Al diffusion along the Σ17 (530)[001] symmetric tilt grain boundary in bcc Mo / GGA-PBEsol (remark: the same calculation in r2SCAN missed its lab check; may depend on the cell's width) / activation energy in the easiest direction minus the bulk's: -1.82 eV / activation energy in the easiest direction minus the bulk's, plus the segregation energy: -1.93 eV